Computed values

crystal; space group; case; method; remark; result
additional ruthenium atom in the amorphous ZrSiO4 matrix; -; +4 charge state, Fermi level at the middle of the gap, averaged over supercells using the most stable site in each; DD-PBE0 on r²SCAN geometries; "not checked against measurements; a learned potential made the glass"; solution energy relative to a free Ru atom -1.61 eV
hexagonal VN; P-6m2, hexagonal; molybdenum replacing vanadium; PBEsol on r²SCAN geometries; not checked against measurements; solution energy of Mo relative to bulk Mo and bulk V 1.19 eV
trigonal Ta2N; P-31m, trigonal; gallium replacing nitrogen, most favorable crystallographically distinct site; DFT-r2SCAN; not checked against measurements; solution energy of Ga relative to bulk Ga and N2 6.45 eV
tetragonal Nb4N3; I4/mmm, tetragonal; titanium replacing niobium, most favorable crystallographically distinct site; optB86b-vdW on r²SCAN geometries; not checked against measurements; solution energy of Ti relative to bulk Ti and bulk Nb -1.16 eV